## reaction RhF5* → RhF4* + F* on Si-terminated MnP-type RhSi(011) (axes b < a < c) precovered with 7.6 F per nm², 1.58 nm² of surface per periodic cell
harmonic transition-state theory on rev-vdW-DF2 results
remark: this method missed its lab check on clean surfaces' barriers; the surface itself rearranges; an adsorbed state may be short-lived; the layer rearranges into a higher form than its reference, and a lower one may exist; the search may have missed a lower arrangement of the layer
log10 of the backward rate constant in site⁻¹ s⁻¹ at 300 °C and unit coverages: -16.5

## surface reaction SiHCl$_3$_ad → SiCl$_3$_ad + H_ad on Si-terminated Mo$_3$Si(110) in the presence of 11.8 coadsorbed N per nm², 1.35 nm² of surface per periodic cell
harmonic transition-state theory on rev-vdW-DF2 results
remark: this method missed its lab check on clean surfaces' barriers; the surface itself rearranges; the layer rearranges into a lower form than its reference; the layer rearranges into a higher form than its reference, and a lower one may exist; the layer has a lower arrangement that the search missed; counts from the reactant's rearranged layer; may include a further rebuilding of the surface
log10 of the backward rate constant in site⁻¹ s⁻¹ at 300 °C and unit coverages: -3.8

## BH$_3$(ads) → BH$_2$(ads) + H(ads) on Mo(321) at a F precoverage of 10.8 nm⁻², 1.11 nm² of surface per periodic cell
harmonic transition-state theory on RPBE//rev-vdW-DF2 results
log10 of the backward rate constant in site⁻¹ s⁻¹ at 300 °C and unit coverages: 10.4

## the reaction SiH2I2* → SiHI2* + H* on Si-terminated tetragonal WSi2(112) precovered with 5.6 I per nm², 1.24 nm² cell
harmonic transition-state theory on rev-vdW-DF2 results
remark: this method missed its lab check on clean surfaces' barriers; the surface itself rearranges; the layer rearranges into a higher form than its reference, and a lower one may exist; the layer has a lower arrangement that the search missed; the barrier may be too high, as the path starts above the reactants' lowest state; may include a further rebuilding of the surface; a lower path, on which other bonds change too, may exist
log10 of the backward rate constant in site⁻¹ s⁻¹ at 300 °C and unit coverages: -4.7

## reaction Ni(tmeda)Cl* + AlH(CH3)2Cl* → Ni(tmeda)(CH3)Cl* + AlH(CH3)Cl* on Al-terminated Ni2Al3(10-11), tmeda: tetramethylethylenediamine
harmonic transition-state theory on optB88-vdW//rev-vdW-DF2 results
remark: the same calculation in rev-vdW-DF2 missed its lab check on barriers; a bond is so stretched that an adsorbate may be little more than its pieces; the barrier may be far too high, as the path may not begin at the reactant's lowest pose
log10 of the backward rate constant in site⁻¹ s⁻¹ at 300 °C and unit coverages: 0.0

## reaction Ru(dmpd)2* + O* → Ru(CH3C(CH2)CC(CH2)CH3)(dmpd)* + OH* on Ru(10-11), dmpd: 2,4-dimethylpentadienyl
harmonic transition-state theory on rev-vdW-DF2 results
remark: this method missed its lab check on barriers; close to its periodic image, so may depend on the cell's size
log10 of the backward rate constant in site⁻¹ s⁻¹ at 300 °C and unit coverages: -20.9

## surface reaction SiH$_2$I$_2$* → SiHI$_2$* + H* on the (111) face of NiSi with mixed Ni–Si termination and 1.9 preadsorbed OCH(CH3)CH2N(CH3)2 per nm², 1.54 nm² cell, dmap: 1-dimethylamino-2-propoxide
harmonic transition-state theory on rev-vdW-DF2 results
remark: this method missed its lab check on clean surfaces' barriers; the layer rearranges into a lower form than its reference; the layer has a lower arrangement that the search missed
log10 of the backward rate constant in site⁻¹ s⁻¹ at 300 °C and unit coverages: 3.0

## the reaction Si(CH3)2(CHCH2)* → Si(CH3)(CHCH2)* + CH3* on Al/Cu-terminated θ-CuAl2(101)
harmonic transition-state theory on optB88-vdW//rev-vdW-DF2 results
remark: the same calculation in rev-vdW-DF2 missed its lab check on barriers; the surface itself rearranges
log10 of the backward rate constant in site⁻¹ s⁻¹ at 300 °C and unit coverages: 7.7

## the reaction H2O2* → 2 OH* on Ir(111) precovered with 7.8 CO per nm², 1.03 nm² cell
harmonic transition-state theory on RPBE//rev-vdW-DF2 results
remark: the layer rearranges into a higher form than its reference, and a lower one may exist
log10 of the backward rate constant in site⁻¹ s⁻¹ at 300 °C and unit coverages: -5.1

## decomposition of CoCl$_2$* to CoCl* + Cl* on the Co/Si termination of CoSi(100) in the presence of preadsorbed cobalt (20.5 atoms/nm²), 1.17 nm² of surface per periodic cell
harmonic transition-state theory on RPBE//rev-vdW-DF2 results
log10 of the backward rate constant in site⁻¹ s⁻¹ at 300 °C and unit coverages: 10.7
log10 of the fraction of gas-phase collisions with the surface that lead to reaction at 300 °C: 0.0

## reaction Ni(CH3N(CH3)CH2C(CH3)O)(dmap)* → Ni(dmap)* + CH3N(CH3)CH2C(CH3)O* on Al-terminated NiAl(100), dmap: 1-dimethylamino-2-propoxide
harmonic transition-state theory on rev-vdW-DF2 results
remark: this method missed its lab check on barriers; an earlier saddle may be higher
log10 of the backward rate constant in site⁻¹ s⁻¹ at 300 °C and unit coverages: -2.1

## SiHCl$_3$(ads) → SiCl$_3$(ads) + H(ads) over Si-precovered (14.4 per nm²) Ru/Si-terminated RuSi(110) of the CsCl type, 0.97 nm² of surface per periodic cell
harmonic transition-state theory on optB88-vdW//rev-vdW-DF2 results
remark: the same calculation in rev-vdW-DF2 missed its lab check on clean surfaces' barriers; the surface itself rearranges
log10 of the backward rate constant in site⁻¹ s⁻¹ at 300 °C and unit coverages: 0.2

## the reaction ScCp2Cl* + Si* → ScCp2* + SiCl* on Sc/Si-terminated ScSi(010) (axes c < a < b)
harmonic transition-state theory on optB88-vdW//rev-vdW-DF2 results
remark: the same calculation in rev-vdW-DF2 missed its lab check on barriers; a bond is so stretched that an adsorbate may be little more than its pieces; no saddle, and the path may rise further
log10 of the backward rate constant in site⁻¹ s⁻¹ at 300 °C and unit coverages: -0.3

## HCl* → Cl* + H* on Si-terminated NbSi$_2$(10$\bar{1}$2) with 9.1 Cl/nm² preadsorbed, 1.53 nm² of surface per periodic cell
harmonic transition-state theory on RPBE//rev-vdW-DF2 results
remark: the surface itself rearranges; the layer rearranges into a higher form than its reference, and a lower one may exist; the layer rearranges into a lower form than its reference; the layer has a lower arrangement that the search missed; counts from the reactant's rearranged layer; the search may have missed a lower arrangement of the layer; may include a further rebuilding of the surface
log10 of the backward rate constant in site⁻¹ s⁻¹ at 300 °C and unit coverages: -7.1

## reaction SiH2I2* → SiHI2* + H* on Si-terminated CoSi2(111) precovered with 2.7 Me-amd per nm², 1.49 nm² cell, Me-amd: N,N'-dimethylacetamidinate
harmonic transition-state theory on r2SCAN+rVV10//rev-vdW-DF2 results
remark: the same calculation in rev-vdW-DF2 missed its lab check on clean surfaces' barriers; the layer rearranges into a lower form than its reference; the layer rearranges into a higher form than its reference, and a lower one may exist; the layer has a lower arrangement that the search missed; the barrier may be too low, as DFT didn't follow the whole path
log10 of the backward rate constant in site⁻¹ s⁻¹ at 300 °C and unit coverages: 2.5

## the reaction W(C6H6)2* + O* → W(cyclo[CCHCHCHCHCH])(C6H6)* + OH* on W(110)
harmonic transition-state theory on rev-vdW-DF2 results
remark: this method missed its lab check on barriers; an adsorbate's ring lies on the surface, and has nearly left its metal
log10 of the backward rate constant in site⁻¹ s⁻¹ at 300 °C and unit coverages: -26.5

## SiH$_2$I$_2$* → SiHI$_2$* + H* over Si-terminated tetragonal MoSi$_2$(112) in the presence of 4.0 N(CH$_3$)$_2$ per nm², 1.24 nm² of surface per periodic cell
harmonic transition-state theory on RPBE//rev-vdW-DF2 results
remark: the surface itself rearranges
log10 of the backward rate constant in site⁻¹ s⁻¹ at 300 °C and unit coverages: 5.4

## the reaction HCl* + O* → OH* + Cl* on Si/Ti-terminated Ti5Si3(0001)
harmonic transition-state theory on optB88-vdW//rev-vdW-DF2 results
remark: the same calculation in rev-vdW-DF2 missed its lab check on barriers; the program warned about an electronic state
log10 of the backward rate constant in site⁻¹ s⁻¹ at 300 °C and unit coverages: 1.2

## reaction Hf(CH3O)(MeCp)2(NH)* → Hf(MeCp)2(NH)* + CH3O* on Hf/N-terminated HfN(100)
harmonic transition-state theory on RPBE//rev-vdW-DF2 results
remark: an adsorbate's ring lies on the surface, and has nearly left its metal; the barrier may be too low, as DFT didn't follow the whole path
log10 of the backward rate constant in site⁻¹ s⁻¹ at 300 °C and unit coverages: 3.8

## the reaction chain-C6* → CCCCC* + C* on Al/Co-terminated CoAl(110), chain-C6: a chain of bare carbon atoms
harmonic transition-state theory on r2SCAN+rVV10//rev-vdW-DF2 results
remark: the same calculation in rev-vdW-DF2 missed its lab check on barriers; the slab's lower magnetic state isn't used
log10 of the backward rate constant in site⁻¹ s⁻¹ at 300 °C and unit coverages: 0.1

## the reaction Al(CH3CH(CH2)CH3)2(Cp)* → Al(CH3CH(CH2)CH3)2* + (Cp)* on Al/Ru-terminated RuAl(110)
harmonic transition-state theory on r2SCAN+rVV10//rev-vdW-DF2 results
remark: the same calculation in rev-vdW-DF2 missed its lab check on barriers; the slab's lower magnetic state isn't used
log10 of the backward rate constant in site⁻¹ s⁻¹ at 300 °C and unit coverages: 6.4
log10 of the fraction of gas-phase collisions with the surface that lead to reaction at 300 °C: 0.0

## reaction Al(CH$_3$)I* → Al(CH$_3$)* + I* on Al-terminated D023-ZrAl$_3$(110)
harmonic transition-state theory on r2SCAN+rVV10//rev-vdW-DF2 results
remark: the same calculation in rev-vdW-DF2 missed its lab check on barriers; no saddle was found on the path
log10 of the backward rate constant in site⁻¹ s⁻¹ at 300 °C and unit coverages: 10.2

## the reaction AlH(CH3)2* → AlH(CH3)* + CH3* on Al/Ir-terminated IrAl(110) precovered with 15.6 Ir per nm², 1.02 nm² cell
harmonic transition-state theory on RPBE//rev-vdW-DF2 results
remark: a bond is so stretched that an adsorbate may be little more than its pieces; an adsorbed state may be short-lived; further bonds break past the saddle
log10 of the backward rate constant in site⁻¹ s⁻¹ at 300 °C and unit coverages: 0.8

## reaction Ni(Cp)* → Ni(cyclo[CCHCHCHCH])* + H* on Ni(111)
harmonic transition-state theory on optB88-vdW//rev-vdW-DF2 results
remark: the same calculation in rev-vdW-DF2 missed its lab check on barriers; an adsorbate's ring lies on the surface, and has nearly left its metal; the barrier may be too low, as DFT didn't follow the whole path
log10 of the backward rate constant in site⁻¹ s⁻¹ at 300 °C and unit coverages: 8.3

## bond scission in SiFI₃* yielding SiFI₂* + I* on Si-terminated HfSi(210) (axes chosen so that b < c < a)
harmonic transition-state theory on r2SCAN+rVV10//rev-vdW-DF2 results
remark: the same calculation in rev-vdW-DF2 missed its lab check on barriers; it probably has a faster way to split; no saddle, as the path falls straight to the products
log10 of the backward rate constant in site⁻¹ s⁻¹ at 300 °C and unit coverages: 4.0
log10 of the fraction of gas-phase collisions with the surface that lead to reaction at 300 °C: 0.0

## SiH$_3$CH$_3$* scission to SiH$_2$CH$_3$* + H* on Si-terminated PtSi (011) (axis convention b < a < c) precovered by 17.7 Pt nm⁻², 1.58 nm² of surface per periodic cell
harmonic transition-state theory on optB88-vdW//rev-vdW-DF2 results
remark: the same calculation in rev-vdW-DF2 missed its lab check on clean surfaces' barriers; an adsorbed state may be short-lived; no saddle was found on the path
log10 of the backward rate constant in site⁻¹ s⁻¹ at 300 °C and unit coverages: 5.7

## the reaction IrF* → Ir* + F* on Si-terminated IrSi(011) (axes b < a < c) precovered with 5.1 F per nm², 1.57 nm² cell
harmonic transition-state theory on r2SCAN+rVV10//rev-vdW-DF2 results
remark: the same calculation in rev-vdW-DF2 missed its lab check on clean surfaces' barriers; the surface itself rearranges; the layer rearranges into a higher form than its reference, and a lower one may exist; an adsorbed state may be short-lived
log10 of the backward rate constant in site⁻¹ s⁻¹ at 300 °C and unit coverages: 10.7